{"formula": "AsSe", "sg": "P21/c", "case": "at 6 GPa", "xc": "r²SCAN+D3(BJ)", "theoretical direct gap Eg,dir [eV]": 1.077}
{"formula": "Cu3AgZn2Si2S8", "sg": "C2", "xc": "M08-SO", "theoretical direct gap Eg,dir [eV]": 4.787}
{"formula": "Sr2UP2O10", "sg": "C2/m", "xc": "revTPSS", "theoretical direct gap Eg,dir [eV]": 2.306}
{"formula": "HfSn3S6Se2", "sg": "P3m1", "xc": "r²SCAN0", "theoretical direct gap Eg,dir [eV]": 2.560, "median energy of optical excitations [eV]": 6.982}
{"formula": "LiHfPtGa", "sg": "F-43m", "xc": "HSE06 hybrid DFT", "theoretical direct gap Eg,dir [eV]": 2.596, "hole eff. mass (directional harmonic avg.) [m₀]": 0.539, "median energy of optical excitations [eV]": 4.094}
{"formula": "Cs2ZrClBr5", "sg": "I4mm", "xc": "r2SCAN meta-GGA", "theoretical direct gap Eg,dir [eV]": 3.172}
{"formula": "Sb4Ta2O11", "sg": "P-1", "xc": "r²SCANh", "theoretical direct gap Eg,dir [eV]": 3.701}
{"formula": "MgHg2ZnTe4", "sg": "P3m1", "xc": "TPSS", "theoretical direct gap Eg,dir [eV]": 0.320}
{"formula": "Ga2F3", "sg": "C2/m", "xc": "HSE06 hybrid DFT", "theoretical direct gap Eg,dir [eV]": 3.758}
{"formula": "SbAuF6", "sg": "Fm-3m", "xc": "r2SCAN meta-GGA", "remark": "doubtful", "theoretical direct gap Eg,dir [eV]": 0.592}
{"formula": "Cu3NbS4", "sg": "I-42m", "xc": "DFT (PBEsol)", "theoretical direct gap Eg,dir [eV]": 0.491}
{"formula": "C4H12I4N2", "sg": "P-1", "case": "at 9 GPa", "xc": "evGW@r²SCAN", "theoretical direct gap Eg,dir [eV]": 3.539}
{"formula": "C7H6N2", "sg": "P21", "case": "at 2 GPa", "xc": "r2SCAN meta-GGA", "theoretical direct gap Eg,dir [eV]": 3.639}
{"formula": "InAl3Te4", "sg": "P63mc", "xc": "SCAN", "theoretical direct gap Eg,dir [eV]": 1.647}
{"formula": "TeSe3O8", "sg": "Pm", "case": "+2% uniaxial strain along [010], other dimensions held", "xc": "vdW-DF3-opt2", "theoretical direct gap Eg,dir [eV]": 3.491}
{"formula": "Ba5N2SeS", "sg": "Cm", "xc": "HSE06 hybrid DFT", "theoretical direct gap Eg,dir [eV]": 1.534}